[r2SCAN-D4//ωB97X-D3(BJ)] gas-phase dissociative electron attachment e⁻ + SnCl2(NEtMe) → SnCl(NEtMe) + Cl⁻ (remark: not checked against measurements): thermochemical threshold at 0 K = -1.11 eV
[CCSD(T)//ωB97X-D3(BJ)] gas-phase dissociative electron attachment e⁻ + GeH2(OMe2) → GeH(OMe2) + H⁻ (remark: not checked against measurements): thermochemical threshold at 0 K = 2.30 eV